| formula | system | method | remark | result |
|---|---|---|---|---|
| amorphous In-Ga-Zn oxide (In:Ga:Zn = 1:1:4) | O atom (bonded to 1 In, 1 Ga and 1 Zn at 1.84 to 2.11 Å), defect-free, quenched sample 6 | LAK on r²SCAN geometries | such values missed their lab check; a learned potential made the glass | electric quadrupole coupling constant C_Q of the O-17 nucleus 3.82 MHz |
| the gas-phase protolysis In(CH3)3 + PH3 → In(CH3)2(PH2) + CH4 | - | ωB97X-D3(BJ) | - | Δ‡S at 298 K and 1 bar (singlet PES, referenced to separated reactants) -153.8 J/(mol K); ΔZPVE from the separated reactants to the singlet TS 0.4 kJ/mol |
| amorphous Ga2O3 | O atom (bonded to 3 Ga; 2.90 Å from the defect) at interstitial H (charge -1; as H on metal; nearest metals Ga at 1.6 Å, Ga at 2.0 Å, Ga at 3.1 Å, Ga at 3.6 Å and Ga at 3.6 Å) | r²SCAN | such values missed their lab check; a learned potential made the glass; usually not the lowest form at this charge | electric quadrupole coupling constant C_Q of the O-17 nucleus 5.96 MHz; electric field gradient asymmetry parameter 0.22 |
| monoclinic (P21/c) ZrO2 with In on 6.25% of the cation sites and compensating vacancies on 1.56% of the O sites | clamped to the polar phase's (001) plane at 0% biaxial strain, in its own lowest orientation, one quasi-random Zr30In2O63 cell | GGA-PBEsol | not checked against measurements | total energy relative to the ferroelectric orthorhombic (Pca2_1) film -42.9 meV per formula unit |